First-principles data

## OH-covered Cu2O(100) (5.6 bridging OH per nm²), a model for native Cu oxide, reaction Ru(EtCp)2 → C14H17Ru* + H* (by C-H scission, and then H2O leaves to the gas; Ru(EtCp)2 = bis(ethylcyclopentadienyl)ruthenium) at a full inhibitor layer of aniline (bound by aniline + OH* → C6H6N* + H2O; 4.2 per nm²), less one molecule per cell,, 1.43 nm² supercell
r²SCAN+rVV10 results
remark: not checked against measurements
reaction energy from the separated reactants to the adsorbed products: 0.36 eV
reaction energy between isolated reactants and isolated products: 1.39 eV

## CH2NCH(ads) → CH2NC(ads) + H(ads) on NiSi(010) (Ni/Si termination, b < a < c)
rev-vdW-DF2 results
remark: not checked against measurements
reaction energy relative to isolated adsorbed species, without coadsorbate interactions: 0.38 eV

## *OH → *H + *O on Mo(110), O precoverage 10.7 atoms/nm², surface cell area 1.12 nm²
rev-vdW-DF2 results
remark: not checked against measurements; the layer rearranges into a lower form than its reference; the layer has a lower arrangement that the search missed
reaction energy relative to isolated adsorbed species, without coadsorbate interactions: -0.52 eV

## a-SiCN:H with 39 at.% H (modeled as Si36N22C28H54), reaction Si-C + HBr → Si-Br + H-C of one molecule with one Si-C bond, at one 1.89 Å bond picked for a low transition state, with the attacked Si bonded to 1 H, 2 N and 1 C, and the leaving C to 1 H and 3 Si at angles of 99°, 112° and 124° to the bond
r²SCAN+rVV10 results
remark: this method missed its lab check on reaction energies; the glass is a bond-switching model
reaction energy relative to the gas-phase molecule and the pristine glass (negative = exothermic): -0.78 eV

## the reaction C2H4* → CH2CH* + H* on Ru(0001)
r²SCAN+rVV10//rev-vdW-DF2 results
remark: not checked against measurements
reaction energy relative to isolated adsorbed species, without coadsorbate interactions: -0.35 eV

## dissociation of Al(CH3CH(CH2)CH3)2F* into Al(CH3CH(CH2)CH3)F* and CH3CH(CH2)CH3* on Al-terminated γ-TiAl(110)
r²SCAN+rVV10//rev-vdW-DF2 results
remark: this method puts whole depositions too far uphill; the slab's lower magnetic state isn't used
reaction energy relative to isolated adsorbed species, without coadsorbate interactions: 0.09 eV

## loss of one H atom from adsorbed CH2C(CH)NCH to the surface, forming CHC(CH)NCH* and H*, on Si-terminated CoSi2(111)
rev-vdW-DF2 results
remark: not checked against measurements
reaction energy relative to isolated adsorbed species, without coadsorbate interactions: 0.41 eV

## otherwise H-passivated Si(001)-2×1 surface, reaction GeH3* + H* → GeH2* + H2(g) (elimination from an adsorbed fragment; the group's H leaves with the other site's H, and its Ge atom bonds to that site) at the two atoms of one dimer (Si-GeH3 and Si-H), 2.36 nm² surface cell
RPBE//r²SCAN+rVV10 results
remark: not checked against measurements
overall reaction energy, products separated: 1.10 eV
ΔE_rxn (adsorbed products, before desorption): 1.18 eV
energy needed to release the adsorbed product into the gas phase: -0.08 eV

## surface reaction MoO2Cl2_ads + H_ads → MoO2Cl_ads + HCl_ads on Si-terminated Mo5Si3(110)
RPBE//rev-vdW-DF2 results
remark: this method puts whole depositions too far uphill
reaction energy relative to isolated adsorbed species, without coadsorbate interactions: 0.74 eV

## CCH2CH2C* dissociation to 2 CH2C* on Ir(111)
r²SCAN+rVV10//rev-vdW-DF2 results
remark: not checked against measurements
reaction energy relative to isolated adsorbed species, without coadsorbate interactions: -0.09 eV

## decomposition of chemisorbed or physisorbed AlHF to surface-bound AlF and H on Al/Rh-terminated RhAl(110)
rev-vdW-DF2 results
remark: this method puts whole depositions too far uphill; a bond is so stretched that an adsorbate may be little more than its pieces
reaction energy relative to isolated adsorbed species, without coadsorbate interactions: -0.15 eV

## W(110) with 8.0 F/nm² on the terrace, etch step *WF4 + *F → WF5(g) (the W is an adatom, and takes F from the terrace), 1.13 nm² surface cell
r²SCAN+rVV10 results
remark: not checked against measurements
surface reaction energy before product desorption: 0.63 eV

## CH2C(O)CCHCHC(a) → CHC(O)CCHCHC(a) + H(a) on the Rh(211) facet
RPBE//rev-vdW-DF2 results
remark: not checked against measurements
reaction energy relative to isolated adsorbed species, without coadsorbate interactions: 0.18 eV

## Ta2O5 (amorphous), reaction Ta-O + H2 → Ta-H + H-O of one molecule with one Ta-O bond, attack on the Ta of one TaO5 unit, at a 1.98 Å bond selected for a low-lying TS and product, leaving O shared by 2 Ta at an angle of 105°
rev-vdW-DF2 on r²SCAN+rVV10 geometries results
remark: the same calculation in r2SCAN+rVV10 missed its lab check on reaction energies; a learned potential made the glass; other bonds change too; the search is unsure in glasses with a metal; reducing the cations instead may be far more favourable; the attacked bond doesn't fully break
reaction energy relative to the gas-phase molecule and the pristine glass (negative = exothermic): 0.24 eV

## the reaction (Cp)* → CHCHCHCHCH* on Si-terminated NbSi2(10-12)
r²SCAN+rVV10//rev-vdW-DF2 results
remark: not checked against measurements
reaction energy relative to isolated adsorbed species, without coadsorbate interactions: -0.26 eV

## decomposition of chemisorbed or physisorbed Ti(NH2)I3 to surface-bound Ti(NH2)I2 and I on N/Ti-terminated TiN(100)
optB88-vdW//rev-vdW-DF2 results
remark: this method puts whole depositions too far uphill
reaction energy relative to isolated adsorbed species, without coadsorbate interactions: 0.65 eV

## the reaction IrCl(CO)3* + SiI3* → Ir(CO)3* + SiClI3* on Si-terminated IrSi(011) (axes b < a < c)
RPBE//rev-vdW-DF2 results
remark: this method puts whole depositions too far uphill
reaction energy relative to isolated adsorbed species, without coadsorbate interactions: 0.86 eV

## CHCCHCHC* fragmentation step giving CCHCHC* + CH* on a θ-CuAl2(001) slab terminated by Al
r²SCAN+rVV10//rev-vdW-DF2 results
remark: not checked against measurements
reaction energy relative to isolated adsorbed species, without coadsorbate interactions: 0.50 eV

## splitting of surface-bound CH2 into surface-bound CH and one hydrogen adatom on the silicon/titanium-terminated (131) face of C54 TiSi2 (a-axis shortest, c-axis longest)
optB88-vdW//rev-vdW-DF2 results
remark: not checked against measurements
reaction energy relative to isolated adsorbed species, without coadsorbate interactions: 0.10 eV

## clean silicon (001) 2×1 surface under an equibiaxial in-plane strain of +3.0%, reaction C (adatom) + Si (top layer) → C (top layer) + Si (adatom) (an adatom's exchange into the top layer), 2.51 nm² surface cell
r²SCAN+rVV10 results
remark: not checked against measurements; a bare dimer is flat rather than buckled in some state; on this stretched face a flat dimer may be lower
reaction energy (ΔE_rxn): -0.30 eV
ΔEr (product at best site found): -0.35 eV

## the reaction NiO(acac)* → Ni(acac)* + O* on Ni(111), acac: acetylacetonate
optB88-vdW//rev-vdW-DF2 results
remark: this method puts whole depositions too far uphill
reaction energy relative to isolated adsorbed species, without coadsorbate interactions: 0.06 eV

## decomposition of chemisorbed or physisorbed CH3CH2CH2C to surface-bound CH3CH2CHC and H on Al/Ir-terminated IrAl(110)
rev-vdW-DF2 results
remark: not checked against measurements
reaction energy relative to isolated adsorbed species, without coadsorbate interactions: -0.15 eV

## silicon-rich hydrogenated amorphous silicon nitride (SiN:H) with 13% H (modelled as Si52N56H16), reaction Si-Si + H2O → Si-OH + H-Si of one molecule with one Si-Si bond, at one 2.6 Å bond picked for a low transition state, with the attacked Si bonded to 2 N and 2 Si, and the leaving Si to 1 N and 3 Si at angles of 109°, 112° and 126° to the bond
PBE0-D3(BJ) on r²SCAN+rVV10 geometries results
remark: the same calculation in r2SCAN+rVV10 missed its lab check on reaction energies; the glass is a bond-switching model
reaction energy relative to the gas-phase molecule and the pristine glass (negative = exothermic): -1.22 eV

## amorphous TiO2 surface bearing 4.1 OH groups per nm², reaction [C2H5O]* + MoO2Cl2 → Cl* + [C2H5O]MoO2Cl at a full inhibitor layer of ethanol (bound by EtOH + OH* → C2H5O* + H2O; 4.1 per nm²), 1.46 nm² supercell
ωB97M-V//r²SCAN+rVV10 results
remark: not checked against measurements; one patch of a glass that a learned potential made
reaction energy between isolated reactants and isolated products: 0.05 eV

## Ge(100)-(2×1):H with one H per dimer atom, reaction Ge-H* + PCl3 → Ge-Cl* + PHCl2, 1.28 nm² supercell
rev-vdW-DF2//r²SCAN+rVV10 results
remark: not checked against measurements
reaction energy from the separated reactants to the adsorbed products: -0.70 eV
reaction energy between isolated reactants and isolated products: -0.42 eV
energy cost of desorbing the volatile by-product: 0.28 eV

## methylated amorphous SiO2 (a model of SiOCH), with 2.8 Si-CH3 and 1.4 OH per nm², reaction O-H* + B2H6 → O-BH2* + BH3* + H2 (with further changes of bonds), 1.45 nm² cell
HSE06-D3(BJ)//r²SCAN+rVV10 results
remark: not checked against measurements; one patch of a glass that a learned potential made; other bonds change too; the slab may have a lower form
reaction energy from the separated reactants to the adsorbed products: 0.08 eV
reaction energy between isolated reactants and isolated products: 0.46 eV
energy cost of desorbing the volatile by-product: 0.38 eV

## reaction dmbd* → CH3C(CH)C(CH2)CH3* + H* on Ru/Si-terminated CsCl-type RuSi(110), dmbd: 2,3-dimethylbutadiene
optB88-vdW//rev-vdW-DF2 results
remark: not checked against measurements
reaction energy relative to isolated adsorbed species, without coadsorbate interactions: 0.44 eV

## loss of one F atom from adsorbed SiF3 to the surface, forming SiF2* and F*, on Si-terminated MoSi2(112) in the tetragonal phase
r²SCAN+rVV10//rev-vdW-DF2 results
remark: not checked against measurements
reaction energy relative to isolated adsorbed species, without coadsorbate interactions: -0.03 eV

## amorphous MoO3 with 4.1 OH/nm² (model of the native oxide on Mo), reaction O-H* + Ru(tmm)(CO)3 → O-Ru(CO)3(tmm·H)* (Ru(tmm)(CO)3 = tricarbonyl(trimethylenemethane)ruthenium), 1.46 nm² supercell
r²SCAN+rVV10 results
remark: not checked against measurements; one patch of a glass that a learned potential made
reaction energy from the separated reactants to the adsorbed products: -1.36 eV

## HfAl2O5 (amorphous), reaction Hf-O + H2O → Hf-OH + H-O of one molecule with one Hf-O bond, one typical site: 2 Å bond, attacked Hf with 7 O neighbors, leaving O with 1 Al and 2 Hf neighbors, angles to the bond 103° and 121°
r²SCAN+rVV10 results
remark: this method missed its lab check on reaction energies; a learned potential made the glass; other bonds change too; the search is unsure in glasses with a metal; the attacked bond doesn't fully break
reaction energy relative to the gas-phase molecule and the pristine glass (negative = exothermic): 0.01 eV

## elementary step SiI3CH3* → SiI2CH3* + I* on the Si-terminated (210) surface of TiSi (cell with b < c < a)
r²SCAN+rVV10//rev-vdW-DF2 results
remark: not checked against measurements; an adsorbate has partly split
reaction energy relative to isolated adsorbed species, without coadsorbate interactions: -0.84 eV

## bixbyite Y2O3(111) with a bridging hydroxyl coverage of 3.1 OH/nm², reaction O-H* + HfCl4 → O-HfCl3* + HCl (first ligand exchange), 1.94 nm² surface cell
HSE06-D3(BJ)//r²SCAN+rVV10 results
remark: not checked against measurements; other bonds change too
energy of the separated products relative to the separated reactants: -1.88 eV
reaction energy excluding product desorption (separated reactants to adsorbed products): -2.32 eV
energy needed to release the adsorbed product into the gas phase: 0.44 eV